Calculated properties

[HSE06] Al-vacancy defect near the interface of pseudomorphically strained Al0.5Ga0.5N on GaN(0001), 1.6 Å into the Al0.5Ga0.5N from interface 1, the Ga face, (0001), of GaN against Al0.5Ga0.5N, at a site bonded to 4 N, Fermi level at the VBM of GaN, against fcc Al (remark: one site in one model; the defect moves or rebonds away from this site; a hybrid's energy for a metal is a doubtful reference; not checked against measurements): formation energy (charge +4) = 7.06 eV, formation energy (charge +3) = 7.04 eV
[r²SCAN] Ti at the Σ5 (310)[001] symmetric tilt grain boundary in bcc W, substituting on the most open W site, one solute atom per 0.79 nm² (remark: this method missed its lab check): segregation energy from a substitutional site in bulk W (negative if bound) = 0.09 eV
[PBEsol ΔSCF on r²SCAN+rVV10 geometries] α-Al2O3 (0001) (hydroxylated, bridging OH: 15.3 nm⁻²), O atom (in C4H10O2Si; bonded to C and Si; accepting an H bond from O; one of 2 alike) of the adsorbed product of the step O-H* + O-Si(OEt)3* → (O)2Si(OEt)2* + EtOH (earlier: Si(OEt)4 binds at O-H and loses OEt as EtOH), adsorbate coverage of 0.73 per nm² (remark: not checked against measurements; the product may have lower forms): core-level O 1s binding-energy shift (relative to O bonded to C and Si in gaseous Si(OEt)4) = -0.94 eV
[PBEsol on HSE06 geometries] β-gallium oxide, calcium-for-gallium substitution next to the oxygen vacancy, charge +2, spin 1/2, on the Ga site with 4 O at a mean 1.84 Å and the O site with 3 Ga at a mean 1.91 Å, about C1 symmetry, nucleus: Ga with 4 O at 1.81 to 1.90 Å, 1.9 Å from the atom with the most spin (remark: the isotropic part lacks core polarization): isotropic ⁶⁹Ga hyperfine coupling a = -62.6 MHz, axial ⁶⁹Ga hyperfine coupling b (A∥ = a + 2b) = -1.29 MHz
[r²SCAN] Ar at the Σ17 (530)[001] symmetric tilt boundary in bcc Mo, substitutional at the most open Mo site, one solute per 0.87 nm² (remark: this method missed its lab check): segregation energy from a substitutional site in bulk Mo (negative if bound) = -2.09 eV
[transition-state theory on RPBE//r²SCAN+rVV10] α-AlF3(01-12) at its sixfold site, ligand transfer F* + HI → I* + HF, which hands I to a top Al atom (originally bonded to 6 F), 1.92 nm² cell (remark: r2SCAN+rVV10 missed its lab check on barriers; a higher saddle may lie on the way; the barrier may be largely the molecule's release from another site): log10 of the rate of crossing the barrier in s⁻¹ (from the gas at 1 Torr, per free site, 150 °C) = -6.3, log10 of the rate of crossing the barrier in s⁻¹ (from the gas at 1 Torr, per free site, 250 °C) = -4.5, log10 of the rate of crossing the barrier in s⁻¹ (from the gas at 1 Torr, per free site, 350 °C) = -3.3
[binary-encounter-Bethe (BEB) theory on G0W0 levels//ωB97X-D3(BJ)] gaseous Ir(allyl)(CO)3, name: (allyl)tricarbonyliridium (remark: not checked against measurements): peak total electron-impact ionization cross section = 23.6 Å², electron energy at the peak of the ionization cross section = 80 eV
[HSE06-D3(BJ)//r²SCAN+rVV10] Y2O3 in its bulk form (space group Ia-3), etch reaction 1/2 Y2O3(s) + 3 HCl(g) + DME(g) → YCl3(DME)(g) + 1.5 H2O(g) (DME = 1,2-dimethoxyethane) (remark: only r2SCAN+rVV10 has a lab check's verdict): overall reaction energy per atom removed = -0.79 eV